Simulation summary

According to r2SCAN+rVV10, a surface Cu atom (bonded to 9 Cu, and to Mo of the adsorbate; 0.2 Å below the adsorbate-free surface's top heavy atom) beside intact adsorbed MoCl5 on bare Cu(111) slab (at a coverage of 1.14/nm²) has a shortest bond length Cu-Cu of 2.40 Å, a longest bond length Cu-Cu of 2.56 Å and a bond length Cu-Mo (to the adsorbate) of 2.61 Å.